First-principles data

* bare Ru(0001), bis(ethylcyclopentadienyl)ruthenium adsorbed on a full inhibitor layer of 1,3-diisopropylimidazol-2-ylidene (bound by IiPr → C9H15N2* + ½ H2; 1.9 per nm²), less one molecule per cell,, 1.57 nm² cell: r²SCAN+rVV10 d_min(H_molecule–Ru_surface) 1.80 Å, smallest adsorbate–substrate Ru–Ru separation 2.43 Å, z-position of the precursor Ru relative to the top heavy atom of the undisturbed layer -2.0 Å, Bader charge of the adsorbate -0.34 e